Calculated properties

Calculations on the 10 O atoms (those within 4 Å of the defect) at interstitial H (charge -1; as H on metal; nearest metals Ga at 1.6 Å, In at 2.5 Å, In at 2.8 Å, In at 3.1 Å and Ga at 3.2 Å) in InGaZnO$_4$ with an amorphous structure with r2SCAN (remark: not checked against measurements; a learned potential made the glass; usually not the lowest form at this charge; without the cell's charged background, about 0.2 eV higher per unit of positive charge) yield a mean initial-state O 1s binding-energy shift (relative to the same atoms without the defect) of -0.18 eV.